Calculated properties

amorphous phase of Hf₂Si₂O₅N₂, reaction Hf-N + HCl → Hf-Cl + H-N of one molecule with one Hf-N bond, at one 2.17 Å bond picked as typical, with the attacked Hf bonded to 3 N and 5 O, and the leaving N to 1 Si and 3 Hf at angles of 90°, 109° and 125° to the bond, before the molecule comes; r2SCAN+rVV10 (remark: a learned potential made the glass); Bader atomic charge Q of the attacked hafnium centre: 2.52 e; Bader charge on the leaving N atom: -1.97 e